DFT-LDA predicts that tetragonal CoPdSi4 (space group #123) has a formation energy of -0.47 eV/atom.
AM05 gives cubic Ca6Al2O (space group #225) (remark: doubtful: it includes the strain energy of another functional's geometry) a formation energy of -0.75 eV/atom.
GGA-PBEsol predicts that rhombohedral V2Se3 (space group #167) has a formation energy of -0.70 eV/atom.
HSE predicts that monoclinic ordered RhI2.5Br0.5 (space group #8) (remark: doubtful: it includes the strain energy of another functional's geometry) has a formation energy of -0.59 eV/atom.
HSE gives Ni2CoCuIn8 (space group P422) a formation energy of -0.04 eV/atom.
PET-OMat-S+D3(BJ) (machine-learned potential) gives orthorhombic CSe2 (space group #60) a formation energy of 0.74 eV/atom.
GAM predicts that orthorhombic SrAuO2 (space group #65) has a formation energy of -1.19 eV/atom.
revTPSS gives In2AlNAs2 (space group P-3m1) (remark: doubtful: it includes the strain energy of another functional's geometry) a formation energy of 0.07 eV/atom.